Computed values

With r2SCAN meta-GGA, we obtain for HgCr2Se3S (space group Imm2) a formation energy of -0.73 eV per atom.
Calculations on Mg2Ag2Au (space group C2/m) with r2SCAN meta-GGA yield a formation energy of -0.30 eV per atom.
Calculations on CoPt5 (space group P4/mmm) with r2SCAN meta-GGA yield a formation energy of -0.07 eV per atom.
With r2SCAN meta-GGA, we obtain for BaZn(SeO3)2 (space group P21/c) a formation energy of -1.62 eV per atom.